Computed values

According to ωB97M-V without VV10//ωB97X-D3(BJ), gaseous OsCl4 (name: osmium tetrachloride) (remark: not checked against measurements; a ground state's spin is unsure) has an electronic contribution to the mean static polarizability of 15.5 Å³.

According to ωB97M-V without VV10//ωB97X-D3(BJ), gaseous Ru(allyl)Cl(CO) (name: (allyl)(carbonyl)chlororuthenium) (remark: not checked against measurements) has an electronic contribution to the mean static polarizability of 14.9 Å³.

At the ωB97M-V without VV10//ωB97X-D3(BJ) level, gaseous GeMe2Cl2 (name: dichlorodimethylgermane) (remark: not checked against measurements) shows an electronic contribution to the mean static polarizability of 12.4 Å³.

At the ωB97M-V without VV10//ωB97X-D3(BJ) level, gaseous P(vinyl)2 (name: divinylphosphorus) (remark: not checked against measurements) shows an electronic contribution to the mean static polarizability of 12.9 Å³.

At the ωB97M-V without VV10//ωB97X-D3(BJ) level, gaseous RhCp(CO)2 (name: dicarbonyl(cyclopentadienyl)rhodium) (remark: not checked against measurements) shows an electronic contribution to the mean static polarizability of 17.3 Å³.

According to ωB97M-V without VV10//ωB97X-D3(BJ), gaseous Rh(PF3)4 (name: tetrakis(trifluorophosphine)rhodium) (remark: not checked against measurements) has an electronic contribution to the mean static polarizability of 19.9 Å³.

According to ωB97M-V without VV10//ωB97X-D3(BJ), gaseous BMe(OEt) (name: ethoxo(methyl)boron) (remark: not checked against measurements) has an electronic contribution to the mean static polarizability of 9.65 Å³.

At the ωB97M-V without VV10//ωB97X-D3(BJ) level, gaseous ZnEtPh (name: ethyl(phenyl)zinc) (remark: not checked against measurements) shows an electronic contribution to the mean static polarizability of 18.2 Å³.

At the ωB97M-V without VV10//ωB97X-D3(BJ) level, gaseous Nb(O)Me2 (name: dimethyloxoniobium) (remark: not checked against measurements) shows an electronic contribution to the mean static polarizability of 11.7 Å³.

According to ωB97M-V without VV10//ωB97X-D3(BJ), gaseous CH3CF2 (name: 1,1-difluoroethyl radical) (remark: not checked against measurements) has an electronic contribution to the mean static polarizability of 4.38 Å³.

At the ωB97M-V without VV10//ωB97X-D3(BJ) level, gaseous NbO(OMe) (name: methoxooxoniobium) (remark: not checked against measurements) shows an electronic contribution to the mean static polarizability of 12.5 Å³.

According to ωB97M-V without VV10//ωB97X-D3(BJ), gaseous PI2 (name: phosphorus diiodide) (remark: not checked against measurements) has an electronic contribution to the mean static polarizability of 14.8 Å³.

According to ωB97M-V without VV10//ωB97X-D3(BJ), gaseous SBr2 (name: sulfur dibromide) (remark: not checked against measurements) has an electronic contribution to the mean static polarizability of 9.98 Å³.

At the ωB97M-V without VV10//ωB97X-D3(BJ) level, gaseous BH2(OSiMe3) (name: (trimethylsiloxy)borane) (remark: not checked against measurements) shows an electronic contribution to the mean static polarizability of 12.0 Å³.

According to ωB97M-V without VV10//ωB97X-D3(BJ), gaseous MnI(CO)3 (name: tricarbonyliodomanganese) (remark: not checked against measurements; a ground state's spin is unsure) has an electronic contribution to the mean static polarizability of 16.7 Å³.

According to ωB97M-V without VV10//ωB97X-D3(BJ), gaseous Se(NHMe)2 (name: bis(methylamido)selenium) (remark: not checked against measurements) has an electronic contribution to the mean static polarizability of 10.9 Å³.

According to ωB97M-V without VV10//ωB97X-D3(BJ), gaseous BH3(OMe2) (name: (dimethyl ether)trihydridoboron) (remark: not checked against measurements) has an electronic contribution to the mean static polarizability of 7.62 Å³.

According to ωB97M-V without VV10//ωB97X-D3(BJ), gaseous Hf(SH)4 (name: tetrakis(sulfanyl)hafnium) (remark: not checked against measurements) has an electronic contribution to the mean static polarizability of 19.1 Å³.

At the ωB97M-V without VV10//ωB97X-D3(BJ) level, gaseous GaH3(NCMe) (name: (acetonitrile)trihydridogallium) (remark: not checked against measurements) shows an electronic contribution to the mean static polarizability of 9.83 Å³.

At the ωB97M-V without VV10//ωB97X-D3(BJ) level, gaseous SbFBr2 (name: dibromofluoroantimony) (remark: not checked against measurements) shows an electronic contribution to the mean static polarizability of 12.5 Å³.

At the ωB97M-V without VV10//ωB97X-D3(BJ) level, gaseous VO(OiPr)2 (name: diisopropoxooxovanadium) (remark: not checked against measurements) shows an electronic contribution to the mean static polarizability of 18.1 Å³.

At the ωB97M-V without VV10//ωB97X-D3(BJ) level, gaseous PtMe3 (name: trimethylplatinum) (remark: not checked against measurements) shows an electronic contribution to the mean static polarizability of 12.7 Å³.

According to ωB97M-V without VV10//ωB97X-D3(BJ), gaseous SnMe3Et (name: ethyltrimethyltin) (remark: not checked against measurements) has an electronic contribution to the mean static polarizability of 15.6 Å³.

According to ωB97M-V without VV10//ωB97X-D3(BJ), gaseous PH(OH) (name: hydrido(hydroxo)phosphorus) (remark: not checked against measurements) has an electronic contribution to the mean static polarizability of 4.98 Å³.